We ran HSE06 on r2SCAN+rVV10 geometries on 2H-WS2 (P63/mmc) with Nb on 3.12% of the W sites (5.7×10²⁰ cm⁻³) (bulk layered crystal, periodic array of neutral dopants, at the undoped r2SCAN+rVV10 lattice, no spin-orbit coupling) (remark: this method missed its lab check) and found that its optical mass for E ∥ c in the rigid-band model of the undoped crystal at matched hole density is 0.861 m0 and its rigid-band in-plane (⊥ c) optical effective mass of the undoped host at the same hole density is 0.659 m0.
We ran DFT (r2SCAN) on Se-doped GaN (P63mc, 2.78% of N sites substituted, 1.2×10²¹ cm⁻³) (non-SOC calculation, ordered array of neutral impurities, host at its undoped r2SCAN lattice constants) (remark: the same calculation in HSE06 missed its lab check) and found that its c-axis electron conductivity mass of the pristine host under equivalent rigid-band n-type doping is 0.429 m0 and its optical effective mass normal to c of the undoped host at the same electron density in the rigid-band approximation is 0.482 m0.
We ran TASK on r2SCAN geometries on Lu-doped ZnO (P63mc, 2.78% of Zn sites substituted, 1.2×10²¹ cm⁻³) (non-SOC calculation, ordered array of neutral impurities, host at its undoped r2SCAN lattice constants) (remark: the same calculation in HSE06 missed its lab check) and found that its c-axis electron conductivity mass of the pristine host under equivalent rigid-band n-type doping is 0.447 m0 and its optical effective mass normal to c of the undoped host at the same electron density in the rigid-band approximation is 0.467 m0.
When Ti-substituted R3m InGaZnO₄ (In-site fraction 6.25%, dopant density 7.7×10²⁰ cm⁻³) (crystal with separate Ga and Zn layers, neutral dopants in a periodic supercell, undoped r2SCAN lattice parameters, without SOC) is calculated with DFT (r2SCAN) (remark: the same calculation in HSE06 missed its lab check), the c-axis electron conductivity mass of the pristine host under equivalent rigid-band n-type doping is 0.395 m0 and the optical effective mass normal to c of the undoped host at the same electron density in the rigid-band approximation is 0.389 m0.
When 2H-MoTe2 (P63/mmc) with Nb on 3.12% of the Mo sites (4.1×10²⁰ cm⁻³) (bulk layered crystal, periodic array of neutral dopants, at the undoped r2SCAN+rVV10 lattice, no spin-orbit coupling) is calculated with r2SCAN on r2SCAN+rVV10 geometries (remark: the same calculation in HSE06 missed its lab check), the optical mass for E ∥ c in the rigid-band model of the undoped crystal at matched hole density is 2.65 m0 and the rigid-band in-plane (⊥ c) optical effective mass of the undoped host at the same hole density is 1.06 m0.
When Si₃Ge (P-4m2) doped with arsenic to 7.5×10²⁰ cm⁻³ (2.08% of the silicon sites) (ordered alloy, periodic array of neutral dopants, site beside 2 Si and 2 Ge, at the undoped r2SCAN lattice, site symmetry mm2, no spin-orbit coupling) is calculated with DFT (r2SCAN) (remark: the same calculation in HSE06 missed its lab check; another form is close in energy, and other methods may prefer it), the c-axis electron conductivity mass of the pristine host under equivalent rigid-band n-type doping is 0.426 m0 and the optical effective mass normal to c of the undoped host at the same electron density in the rigid-band approximation is 0.453 m0.
We ran DFT (r2SCAN) on Ga-doped 4H-SiC (P6₃mc, 0.781% of Si sites substituted, 3.8×10²⁰ cm⁻³) (periodic supercell, dopant charge state q = 0, h site next to 4 C, undoped r2SCAN cell parameters, site point group 3m, SOC not included) (remark: the same calculation in HSE06 missed its lab check; another form is close in energy, and other methods may prefer it) and found that its optical mass for E ∥ c in the rigid-band model of the undoped crystal at matched hole density is 1.22 m0 and its rigid-band in-plane (⊥ c) optical effective mass of the undoped host at the same hole density is 1.17 m0.
We ran TASK on r2SCAN geometries on InGaZnO4 (R3m) with Sc on 25% of the Zn sites (3.1×10²¹ cm⁻³) (crystal with Ga and Zn in separate layers, periodic array of neutral dopants, at the undoped r2SCAN lattice, no spin-orbit coupling) (remark: the same calculation in HSE06 missed its lab check) and found that its c-axis electron conductivity mass of the pristine host under equivalent rigid-band n-type doping is 1.07 m0 and its optical effective mass normal to c of the undoped host at the same electron density in the rigid-band approximation is 0.549 m0.
We ran DFT (r2SCAN) on InGaZnO₄ (R3m) containing 3.1×10²¹ cm⁻³ of Ti_Zn defects (25% of Zn sites) (crystal with separate Ga and Zn layers, neutral dopants in a periodic supercell, undoped r2SCAN lattice parameters, without SOC) (remark: the same calculation in HSE06 missed its lab check; dopant states pin the Fermi level, so the carrier count is an estimate) and found that its c-axis electron conductivity mass of the pristine host under equivalent rigid-band n-type doping is 1.01 m0 and its optical effective mass normal to c of the undoped host at the same electron density in the rigid-band approximation is 0.533 m0.
When Si-doped GaN (P63mc, 2.78% of Ga sites substituted, 1.2×10²¹ cm⁻³) (non-SOC calculation, ordered array of neutral impurities, host at its undoped r2SCAN lattice constants) is calculated with HSE06 on r2SCAN geometries (remark: this method missed its lab check), the c-axis electron conductivity mass of the pristine host under equivalent rigid-band n-type doping is 0.413 m0 and the optical effective mass normal to c of the undoped host at the same electron density in the rigid-band approximation is 0.465 m0.
When Ge-substituted R3m InGaZnO₄ (Ga-site fraction 6.25%, dopant density 7.7×10²⁰ cm⁻³) (crystal with separate Ga and Zn layers, neutral dopants in a periodic supercell, undoped r2SCAN lattice parameters, without SOC) is calculated with DFT (r2SCAN) (remark: the same calculation in HSE06 missed its lab check), the c-axis electron conductivity mass of the pristine host under equivalent rigid-band n-type doping is 0.395 m0 and the optical effective mass normal to c of the undoped host at the same electron density in the rigid-band approximation is 0.389 m0.
We ran LAK on r2SCAN+rVV10 geometries on 2H-WS₂ (P63/mmc) substitutionally doped with arsenic to 3.7×10²⁰ cm⁻³ (1% of the sulfur sites) (periodically doped bulk layered solid, neutral dopants, cell held at the pristine r2SCAN+rVV10 size and shape, no spin-orbit interaction) (remark: the same calculation in HSE06 missed its lab check) and found that its optical mass for E ∥ c in the rigid-band model of the undoped crystal at matched hole density is 0.753 m0 and its rigid-band in-plane (⊥ c) optical effective mass of the undoped host at the same hole density is 0.665 m0.
When P42/mnm SnO₂ with [H_O] = 1.7×10²¹ cm⁻³ (3.12% of O sites) (non-SOC calculation, ordered array of neutral impurities, host at its undoped r2SCAN lattice constants) is calculated with HSE06 on r2SCAN geometries (remark: this method missed its lab check), the c-axis electron conductivity mass of the pristine host under equivalent rigid-band n-type doping is 0.376 m0 and the optical effective mass normal to c of the undoped host at the same electron density in the rigid-band approximation is 0.463 m0.
We ran HSE06 on r2SCAN geometries on 4H-SiC (P63mc) with Al on 2.78% of the Si sites (1.3×10²¹ cm⁻³) (periodic array of neutral dopants, site beside 4 C (hexagonal), at the undoped r2SCAN lattice, site symmetry 3m, no spin-orbit coupling) (remark: this method missed its lab check; another form is close in energy, and other methods may prefer it) and found that its optical mass for E ∥ c in the rigid-band model of the undoped crystal at matched hole density is 0.937 m0 and its rigid-band in-plane (⊥ c) optical effective mass of the undoped host at the same hole density is 1.08 m0.
When H-substituted R3m InGaZnO₄ (O-site fraction 1.56%, dopant density 7.7×10²⁰ cm⁻³) (crystal with Ga and Zn in separate layers, periodic array of neutral dopants, site beside 1 Ga and 3 Zn, at the undoped r2SCAN lattice, no spin-orbit coupling) is calculated with LAK on r2SCAN geometries (remark: the same calculation in HSE06 missed its lab check), the c-axis electron conductivity mass of the pristine host under equivalent rigid-band n-type doping is 0.400 m0 and the optical effective mass normal to c of the undoped host at the same electron density in the rigid-band approximation is 0.391 m0.
We ran HSE06 on r2SCAN geometries on InGaZnO₄ (R3m) containing 1.4×10²¹ cm⁻³ of W_Ga defects (11.1% of Ga sites) (Ga and Zn ordered into separate layers, periodic C1h impurity centers in the neutral charge state, lattice vectors from r2SCAN before doping, SOC off) (remark: this method missed its lab check; another form is close in energy, and other methods may prefer it) and found that its c-axis electron conductivity mass of the pristine host under equivalent rigid-band n-type doping is 0.534 m0 and its optical effective mass normal to c of the undoped host at the same electron density in the rigid-band approximation is 0.424 m0.